Simulation summary

crystal, symmetry, case, functional, result
SiGe7, R3, -, GFN1-xTB (tight binding), electronic DOS in a window of about ±0.4 eV centered on the Fermi energy 0.137 states/eV per atom; enthalpy of mixing ΔH_mix with respect to pure R-3 germanium and R-3 silicon -24.97 meV/atom
LuRu2Si2(1 0 0), I4/mmm, 6.2-Å-thick slab, PET-OMAD-S (machine-learned potential), specific surface energy 2.34 J m-2
alpha-quartz germania(0001), -, 7.7-Å-thick slab, DFT (PBE), EA 5.60 eV
Te5Se(1 0 0), P2, 11.6-Å-thick slab, HSE06@PBE, calculated band gap 0.68 eV